Calculated properties

cobalt phosphosulfide (CoPS) (space group Pca2₁, No. 29)
functional: DFT-PBEsol
lattice constant a: 5.339 Å
lattice constant b: 5.357 Å
lattice constant c: 5.329 Å
density: 5.316 g/cm³
mean distance to the nearest neighbour: 2.183 Å
shortest distance between two atoms: 2.167 Å
lab value: CoPS (pyrite-type derivative): density 5.08 g/cm³ (298 K, tetragonal, X-ray density)

Ti3Te4, (110) film, about 7 Å thick, with S for the outermost Te
functional: DFT (r2SCAN)
remark: doubtful
work function: 4.53 eV

B4PAsSb2 (space group R3m), (11-20) surface, 8.7 Å film
functional: vdW-DF2
electron affinity: 4.84 eV

ordered Mg₀.₂₅Cd₀.₇₅S₀.₇₅Se₀.₂₅ (space group P3m1, No. 156), (11-20)-oriented surface, 8.3 Å film
functional: DFT (r2SCAN)
theoretical band gap: 2.42 eV

Sc₂Pd₂Pb (space group P4/mbm, No. 127)
functional: DFT (r2SCAN)
bulk modulus: 103 GPa

ordered Cd₀.₄Zn₀.₆S₀.₈Se₀.₂ (space group I-4m2, No. 119)
functional: MACE-MPA-0 (machine-learned potential)
bulk modulus: 58 GPa

SrPd₃P (space group C2/m, No. 12), gold dopant on a palladium site (12-fold site), 1 in 18
functional: r2SCAN-L
remark: doubtful: it includes the strain energy of another functional's geometry
substitution energy: 0.40 eV

Mn₅FeGe₃ (space group P6₃/mcm, No. 193)
functional: PBEsol+DMFT
largest lasting moment of a d shell in the paramagnet: 2.317 μB
largest instantaneous moment of a d shell: 2.833 μB

Sc5CO5 (space group C2/m)
functional: MACE-MPA-0 (machine-learned potential)
formation energy: -2.96 eV/atom

Hf₂CoNiSi₂ (space group R3m, No. 160)
functional: DFT (LDA)
density of states within about 0.4 eV of the Fermi level: 1.057 states/eV per atom
largest spin moment on one atom: 0.002 μB

Ta₂Fe₃Co (space group P6₃/mmc, No. 194)
functional: MACE-MPA-0 (machine-learned potential)
remark: without LO-TO splitting
highest zone-center phonon frequency: 276 cm-1

Sc2Rh4TlAl (space group P4/mmm)
functional: DFT (r2SCAN)
lattice constant a: 4.437 Å
lattice constant c: 6.412 Å
density: 9.639 g/cm³
mean distance to the nearest neighbour: 2.708 Å
mean distance from Tl to its 8 nearest neighbours: 2.799 Å

La₈SnSb₃Te₄ (space group R-3m, No. 166)
functional: DFT (r2SCAN)
lattice constant a: 9.253 Å
lattice constant c: 22.66 Å

RuIr₃ (space group P4/mmm, No. 123)
functional: r2SCAN+rVV10
density of states within about 0.4 eV of the Fermi level: 0.865 states/eV per atom

RhIn₄ (space group P2/m, No. 10), neutral native indium interstitial, 30-atom cell, In-rich
functional: PET-OMat-S (machine-learned potential)
formation energy: 0.09 eV

ScHfGa₆ (space group P4/mmm, No. 123), neutral vacancy on the gallium sublattice (next to 8 Ga and 4 Sc), 32-atom cell
functional: r2SCAN+SOC
density of states within about 0.4 eV of the Fermi level: 0.316 states/eV per atom